DFT results

formula	system	method	remark	result
Ru(dmbd)(CO)2 adsorbed on Ru(0001)	dmbd: 2,3-dimethylbutadiene	rev-vdW-DF2	-	net charge of the adsorbed species by Bader analysis -0.83 e; ΔWF on adsorption, 1.59 nm² per adsorbate -0.70 eV; highest adsorbate normal-mode frequency (harmonic approximation) 3115 cm⁻¹
CH₃CHC/Ir(111)	-	rev-vdW-DF2	-	net charge of the adsorbed species by Bader analysis -0.27 e; ΔWF on adsorption, 1.03 nm² per adsorbate -0.59 eV; highest adsorbate normal-mode frequency (harmonic approximation) 3017 cm⁻¹
SiMe3(OEt) adsorbed on α-cristobalite SiO2(101) with 4.9 single silanols per nm²	molecularly adsorbed at 0.61 per nm²	r²SCAN+rVV10	-	net charge of the adsorbed species by Bader partitioning 0.06 e; change in vacuum level on adsorption -0.40 eV
1,3-dimethylimidazol-2-ylidene adsorbed on TiN(111), with a full layer of NH in the places of the next N	coverage 1.08 per nm², intact	r²SCAN+rVV10	an idealized termination	net charge of the adsorbed species by Bader partitioning 0.01 e; change in surface work function due to the adsorbate -0.10 eV
HfCl4 adsorbed on bare CoSi2(111), ending in a Si-Co-Si trilayer	coverage 0.91 per nm², intact	r²SCAN+rVV10	at best metastable, as a reacted form is lower in r2SCAN+rVV10	net charge of the adsorbed species by Bader partitioning -0.36 e; change in surface work function due to the adsorbate 0.12 eV
RuCpEt(CO)2 adsorbed on bare Cu(111)	molecularly adsorbed at 1.14 per nm²	r²SCAN+rVV10	-	net charge of the adsorbed species by Bader partitioning -0.05 e; change in surface work function due to the adsorbate -0.72 eV
HfCp2Me2 adsorbed on bare RuO2(110)	molecularly adsorbed at 0.85 per nm²	r²SCAN+rVV10	the slab's magnetism is unchecked; the slab's magnetism is probably much exaggerated; at best metastable, as a reacted form is lower in r2SCAN+rVV10	net charge of the adsorbed species by Bader partitioning 0.34 e; change in surface work function due to the adsorbate -1.52 eV; size of the Hirshfeld-partitioned spin moment on the adsorbed species 0.00 μ_B
CoCp2 adsorbed on bare C54-TiSi2(001)	molecularly adsorbed at 0.64 per nm²	r²SCAN+rVV10	partly dissociated, with a bond stretched by over 18%; the thin slab distorts; the surface is metastable, as it has a lower form	net charge of the adsorbed species by Bader partitioning -1.49 e; change in surface work function due to the adsorbate -0.09 eV; size of the Hirshfeld-partitioned spin moment on the adsorbed species 0.00 μ_B